First-principles data

According to MACE-MPA-0+D3(BJ) (machine-learned potential), Cd2AsBr (space group P3m1, No. 156) (-0.5% (0001) biaxial strain) (remark: without LO-TO splitting) has a highest phonon wavenumber at q = 0 (without LO–TO splitting) of 217 1/cm.
At the PBE+U level, NiBF5 (space group P4/n, No. 85) shows a maximum local spin moment of 1.850 Bohr magnetons.
At the DFT (PBEsol) level, a freestanding sheet of ordered In0.5Ga0.5Se (biaxial strain ε∥ = +4%) shows an E(ε) − E(0) of 22.51 meV per atom and a mean normal membrane stress (tension positive) of 2.677 N/m.
According to r2SCAN meta-GGA, HfW2TiO8 (space group Cmmm, No. 65) has a near-Fermi-level density of states (DOS, window half-width ≈ 0.4 eV) of 0.377 states/eV per atom.